compound; system; theory; remark; intrinsic activation energy (adsorbed state to transition state) [eV]; transition state energy E_TS referenced to the non-interacting reactants [eV]; activation barrier for the reverse reaction, starting from the adsorbed products [eV]
α-cristobalite SiO2(101) with 4.9 single silanols per nm²; "reaction O-Al(iBu)2* + H2O → O-Al(iBu)(OH)* + isobutane (co-reactant's ligand exchange; following O-H* + Al(iBu)3 → O-Al(iBu)2* + isobutane; the grafted Al is bonded to one O and one OH of the surface), 1.63 nm² cell"; HSE06-D3(BJ)//r²SCAN+rVV10 with a CCSD(T) cluster correction; r2SCAN+rVV10 missed its lab check on barriers; 0.88; 0.00; 1.36